Simulation summary

compound  case  method  remark  result
amorphous InGaZnO<sub>4</sub> quenched at 3 K/ps  O atom (bonded to 3 In and 1 Zn; 3.40 Å from the defect) at an O vacancy holding two H (charge 0; as two H on metals; the missing O was bonded to 2 In and 1 Zn; nearest metals In at 2.0 Å, In at 2.1 Å, Zn at 2.2 Å, Ga at 2.9 Å and Zn at 3.3 Å)  r2SCAN meta-GGA  such values missed their lab check; a learned potential made the glass  C_Q (e²qQ/h) of ¹⁷O -2.64 MHz; η (EFG) 0.34
a 2-atom Cu cluster on α-cristobalite SiO2(101) with 4.9 Si-H per nm²  lowest form found, unreacted with the surface  rev-vdW-DF2  the same calculation in r2SCAN+rVV10 missed its lab check  binding energy per atom relative to isolated adatoms (positive = bound) 1.23 eV; E_(N−1) + E<sub>1</sub> − E<sub>N</sub> (adsorbed clusters and isolated adatom) 2.46 eV; energy per atom above the bulk-metal reference 2.20 eV; per-atom atomisation energy of the adsorbed cluster into gas-phase atoms, leaving the clean slab 1.39 eV